formula	space group	theory	remark	result
HfIrPt	Cmcm	DFT (r2SCAN)	-	real part of the relative permittivity at 633 nm 6.6; imaginary part of the dielectric function at 633 nm 19
MgNi₂Ga₂	P3̄m1	DFT (r2SCAN)	metallic, and in good metals electrons carry most of the heat	K/G 2.13; longitudinal wave velocity 5.34 km/s; v_t 2.87 km/s; v_m 3.20 km/s; Debye temperature (Θ_D) 392 K; amorphous limit of the lattice thermal conductivity 1.0 W m-1 K-1